Calculated properties

Compound, Space group, Theory, Magnetocrystalline anisotropy K [MJ/m³], MAE [meV per magnetic atom]
FePd8Ga2, C2/m, r2SCAN + spin-orbit coupling, 0.019, 0.019